Calculations on the reaction SiH2Cl2* → SiH2Cl* + Cl* on Si-terminated PtSi(011) (axes b < a < c) precovered with 17.7 Pt per nm² (supercell area of 1.58 nm²) with rev-vdW-DF2 (remark: not checked against measurements; an adsorbed state may be short-lived; it may split as it lands) yield a reaction energy (each species adsorbed separately) of -0.77 eV.
Calculations on the decomposition of surface-bound BF3 to surface-bound BF2 and fluorine adatom on Ir(100) with optB88-vdW//rev-vdW-DF2 (remark: not checked against measurements) yield a reaction energy (each species adsorbed separately) of 0.49 eV.
With rev-vdW-DF2, we obtain for the reaction Ni(EtCp)2* → Ni(EtCp)* + (EtCp)* on Al-terminated Ni2Al3(10-11) (remark: this method puts whole depositions too far uphill) a reaction energy (each species adsorbed separately) of -3.23 eV.
Calculations on the reaction Si-H + H2S → Si-SH + H2 of one molecule with one Si-H bond in hydrogenated amorphous Si network (H12Si108) in which 10% of the atoms are H (typical bond of 1.49 Å, target Si with 2 H and 2 Si neighbours, departing H with 1 Si neighbours) with r2SCAN+rVV10 (remark: this method missed its lab check on reaction energies; a learned potential made the glass; some cells of the glass have a lower form) yield a reaction energy (from the free gas and the empty glass, with the by-product removed to the gas, negative if favourable) of -0.52 eV.
With ωB97M-V//r2SCAN+rVV10, we obtain for the reaction O-SnBr3* + H2O → O-SnBr2(OH)* + HBr (co-reactant's ligand exchange; following O-H* + SnBr4 → O-SnBr3* + HBr; the grafted Sn is bonded to three O of the surface) on a-InGaZnO4 surface, OH coverage 6.9 nm⁻² (1.16 nm² supercell) (remark: not checked against measurements; one patch of a glass that a learned potential made; other bonds change too) a reaction energy (from the separated reactants to the separated products) of 0.84 eV, a reaction energy (from the separated reactants to the adsorbed products, before desorption) of 0.50 eV and a desorption energy of the gaseous product of 0.34 eV.
Calculations on the etch step (*O)SiF3 + *Si-F → *O-*Si + SiF4(g) (SiF4 leaving, with a neighbour's F; once the site has reacted with 1 HF) on α-quartz SiO2(0001) with a surface F density of 9.7 nm⁻² (cell area 1.44 nm²) with RPBE//r2SCAN+rVV10 (remark: r2SCAN+rVV10 missed its lab check on desorption) yield a reaction energy (to the separated products) of 1.65 eV.
With HSE06-D3(BJ)//r2SCAN+rVV10, we obtain for the etch step (*Ge)2(*GeH)Ge(OH) + HCl(g) → (*Ge)(*GeH)GeCl(OH) + *GeH (HCl breaking the Ge-Ge back bond) on Ge(100)-2×1 with each dimer capped by one OH and one H and all OH aligned along one side of the row (at the Ge (initially O 1.80 Å, Ge 2.44/2.45/2.52 Å) where the 2.45 Å bond breaks, 1.28 nm² cell area) (remark: not checked against measurements) a reaction energy (from the separated reactants to the product) of -0.10 eV and a reaction energy (from the separated reactants to the product, at the best site found) of -0.17 eV.
With rev-vdW-DF2 on r2SCAN+rVV10 geometries, we obtain for the reaction Ta-O + HBr → Ta-Br + H-O of one molecule with one Ta-O bond in Ta2O5 in non-crystalline form (one 1.9 Å bond screened for low saddle-point and product energies, nearest neighbours 5 O for the attacked Ta and 2 Ta for the leaving O, whose bond angle is 147°) (remark: the same calculation in r2SCAN+rVV10 missed its lab check on reaction energies; a learned potential made the glass; other bonds change too; the search is unsure in glasses with a metal; the attacked bond doesn't fully break) a reaction energy (from the free gas and the empty glass, negative if favourable) of -0.19 eV.